Simulation summary

Hf5TiC2N4 (C2/m, no. 12)
functional: DFT (r2SCAN)
near-Fermi-level density of states (DOS, window half-width ≈ 0.4 eV): 0.272 states/eV per atom

Rh4Cu6NiRu (P-1, no. 2)
functional: HSE12s
near-Fermi-level density of states (DOS, window half-width ≈ 0.4 eV): 0.587 states/eV per atom

TaNbAu6Zn4 (P4/mmm, no. 123), at 15 GPa
functional: DFT (r2SCAN)
near-Fermi-level density of states (DOS, window half-width ≈ 0.4 eV): 0.372 states/eV per atom

TaNb2Mo13 (P4/mmm, no. 123)
functional: DFT (r2SCAN)
remark: doubtful
near-Fermi-level density of states (DOS, window half-width ≈ 0.4 eV): 0.449 states/eV per atom